Formula; Space group; Method; Compression modulus [GPa]
In3GaO6; Ia-3; r2SCAN+rVV10; 182